zinc-blende boron phosphide, +4.5% shear deformation between [110] and [001]
functional: DFT-HSE06
lowest optical phonon frequency at Γ (imaginary shown as negative): 817.3 cm^-1

NbW3 (Cmcm, no. 63)
functional: DFT-PBEsol
lowest optical phonon frequency at Γ (imaginary shown as negative): 145.1 cm^-1
electron-phonon coupling constant λ: 0.194
mean free path le of conduction electrons at 300 K: 23.63 nm